[PBEsol] Ti diffusion along the Σ5(210)[001] STGB in fcc Cu (remark: the same calculation in r2SCAN missed its lab check; may depend on the cell's width): activation energy in the easiest direction minus the bulk's = -0.96 eV, activation energy in the easiest direction minus the bulk's, plus the segregation energy = -1.35 eV